Calculated properties

With DFT-r2SCAN, we obtain for a sulfur dopant on a selenium site (SSe) (3-fold site) in ScSe₅ [No. 63] (1 in 30) (remark: doubtful: the cells may differ in a second way, such as a distortion that only some of them made, so their differences needn't come from the stated change) a density of states within about 0.4 eV of the Fermi level of 0.438 states/eV per atom.

Calculations on MoNb₁₀(001) surface [No. 12] (12.3 Å film) with SG4 yield a density of states within about 0.2 eV of the Fermi level of 1.225 states/eV per atom.

Calculations on a neutral cobalt-site vacancy (VCo) in Co₂CrTi [No. 123] (32-atom cell) with DFT-r2SCAN (remark: doubtful) yield a density of states within about 0.4 eV of the Fermi level of 0.487 states/eV per atom, a spin polarisation near the Fermi level of 51.44 %, a net spin moment of the cell of 30.32 μB and a largest spin moment on one atom of 2.614 μB.

With r²SCAN+rVV10, we obtain for a cobalt dopant on a silicon site (CoSi) in Hf₅Si₃ [No. 193] (1 in 12) a density of states within about 0.4 eV of the Fermi level of 0.549 states/eV per atom.